Calculated properties

Formula & Space group & System & Method & Result \\
\hline
C12H16CdN2O8 & C2/m & at 4.5 GPa & r2SCAN+D3(BJ) & a 13.44 angstrom; b 6.185 angstrom; lattice constant c 8.416 angstrom; mass density 2.260 g cm⁻³; avg. NN distance r$_{NN}$ 1.135 angstrom; minimum first-shell distance around C 1.076 angstrom \\
Ta$_2$CoNiSi$_2$ & R$\bar{3}$m & - & r²SCAN & a 3.833 angstrom; lattice constant c 21.53 angstrom; mass density 9.740 g cm⁻³; avg. NN distance r$_{NN}$ 2.405 angstrom \\